{"formula": "CsGeBrF2", "sg": "P21/m", "xc": "r2SCAN+rVV10", "minimum Ge–F interatomic distance [Å]": 1.83, "minimum Ge–Br interatomic distance [Å]": 2.59, "minimum Cs–F interatomic distance [Å]": 3.02}